Simulation summary

According to r2SCAN+rVV10, luzonite Cu$_{3}$AsS$_{4}$ has a density of states N(E) averaged over approximately E$_{F}$ ± 0.4 eV of 0.171 states/eV per atom.
According to vdW-DF2, a neutral Pd-on-Ta antisite in Ta2VPd9 (space group P4/mmm) (24-atom cell) (remark: not the ground state) has a density of states N(E) averaged over approximately E$_{F}$ ± 0.4 eV of 0.595 states/eV per atom, a spin polarization ratio near the Fermi energy of 44.80 %, a total magnetic moment per cell of 3.087 μB and a maximum atom-resolved spin moment of 1.762 μB.